First-principles data

[HSE06] K3U2ZrO9 [P3m1]: calculated smallest direct gap = 2.87 eV
[HSE06] CsLaMnTe3 [Cmcm, orthorhombic]: calculated smallest direct gap = 2.46 eV, bandgap calculated with spin–orbit coupling (SOC) = 2.19 eV
[HSE06] Na3AcO3 [Pm-3m]: calculated smallest direct gap = 1.72 eV, bandgap calculated with spin–orbit coupling (SOC) = 1.28 eV, calculated minimum vertical band gap in the presence of SOC = 1.28 eV
[HSE06] Ba3LaScS6 [R-3c, rhombohedral]: calculated smallest direct gap = 3.04 eV, bandgap calculated with spin–orbit coupling (SOC) = 2.96 eV
[HSE06] NdDyH2I4 [P-6m2, hexagonal] (remark: 4f levels left out): calculated smallest direct gap = 3.77 eV, bandgap calculated with spin–orbit coupling (SOC) = 3.40 eV, calculated minimum vertical band gap in the presence of SOC = 3.65 eV
[r²SCAN+rVV10] CdIn6Cl8 [R-3, rhombohedral]: calculated smallest direct gap = 2.80 eV
[GW (G0W0 from r²SCAN)] BaHo2PdO5 [P4/mbm, tetragonal] (remark: 4f levels left out): calculated smallest direct gap = 4.20 eV, renormalisation factor Z at the valence-band maximum = 0.76, quasiparticle renormalization factor Z at the CBM = 0.77
[HSE06] GdTbCu2O2Te2 [P4mm, tetragonal] (remark: 4f levels left out): calculated smallest direct gap = 2.18 eV, bandgap calculated with spin–orbit coupling (SOC) = 1.96 eV
[HSE06] corundum-type Lu2S3: calculated smallest direct gap = 3.85 eV, bandgap calculated with spin–orbit coupling (SOC) = 3.44 eV; vs experiment: band gap = 3.18 eV (corundum)
[HSE06] SrCd2MnF8 [I-4, tetragonal]: calculated smallest direct gap = 4.35 eV
[HSE06] Be2(BO3)Br [R-3c, rhombohedral]: calculated smallest direct gap = 6.28 eV, bandgap calculated with spin–orbit coupling (SOC) = 6.11 eV, calculated minimum vertical band gap in the presence of SOC = 6.11 eV
[HSE06] Ca4HfN4 [P-1, triclinic]: calculated smallest direct gap = 2.28 eV, bandgap calculated with spin–orbit coupling (SOC) = 2.15 eV, calculated minimum vertical band gap in the presence of SOC = 2.27 eV
[r²SCAN+rVV10] KGaTe2 [C2/c]: calculated smallest direct gap = 1.65 eV, bandgap calculated with spin–orbit coupling (SOC) = 1.49 eV
[HSE06] Ag8Cr3O12I2 [P63/m, hexagonal]: calculated smallest direct gap = 2.48 eV, bandgap calculated with spin–orbit coupling (SOC) = 2.44 eV, calculated minimum vertical band gap in the presence of SOC = 2.44 eV
[r²SCAN] CsRbTcO4 [P21/m]: calculated smallest direct gap = 0.44 eV
[HSE06] C8H10K2O10 [P21/c, monoclinic]: calculated smallest direct gap = 6.27 eV, bandgap calculated with spin–orbit coupling (SOC) = 6.27 eV